DFT results

Task: estimate the PBEsol result for TaNb3O10 (space group Pm) (remark: doubtful).
Answer: hole mass (harmonic mean over directions) 5.046 m_e

Task: estimate the r2SCAN result for MgCdO2 (space group Pm) (remark: doubtful).
Answer: hole mass (harmonic mean over directions) 0.909 m_e

Task: estimate the revPBE+D3 result for zinc metasilicate (space group R32) (remark: doubtful).
Answer: hole mass (harmonic mean over directions) 2.277 m_e

Task: estimate the PBE+U result for ordered Ba₀.₅Sr₀.₅Zr₀.₅Ti₀.₅O₃ (space group F-43m) (remark: doubtful).
Answer: hole mass (harmonic mean over directions) 1.218 m_e

Task: estimate the r2SCAN result for sodium antimonite (space group C2/c).
Answer: hole mass (harmonic mean over directions) 1.083 m_e

Q: What does r2SCAN+D3(BJ) give for Bi₂InSbTe₆ (space group Cm)?
A: The hole mass (harmonic mean over directions) is 0.355 m_e.

Q: What does r2SCAN+D3(BJ) give for ordered Sc₀.₄In₀.₂Al₀.₄N (space group Cm)?
A: The hole mass (harmonic mean over directions) is 0.597 m_e.

Task: estimate the r2SCAN result for tetragonal lead tungstate.
Answer: hole mass (harmonic mean over directions) 1.423 m_e

Task: estimate the r2SCAN+D3(BJ) result for Cd₂AsPSe₆ (space group R3).
Answer: hole mass (harmonic mean over directions) 0.848 m_e, shear modulus (Hill average) 15.93 GPa, Young's modulus (Hill average) 40.13 GPa, energy of mixing from CdPSe3 and CdAsSe3 in the R-3 structure 2.583 meV/atom and Poisson's ratio (Hill average) 0.259

Task: estimate the r2SCAN result for a sheet of Cr2I3Br3.
Answer: hole mass (harmonic mean over directions) 1.288 m_e and largest spin moment on one atom 3.137 μB

Task: estimate the PBE result for Mg₂PCl (space group P-6m2) (remark: doubtful).
Answer: hole mass (harmonic mean over directions) 0.649 m_e

Task: estimate the RPBE result for ordered Mg₀.₇₅Cd₀.₂₅O (space group P-43m) (remark: doubtful).
Answer: hole mass (harmonic mean over directions) 1.570 m_e